Within DFT-r2SCAN, Pd2SbTe2 (C2/m) is found to have a formation energy from the elements of -0.27 eV/atom.
Within DFT-r2SCAN, C16 Zr₂Fe is found to have a formation energy from the elements of 0.01 eV/atom.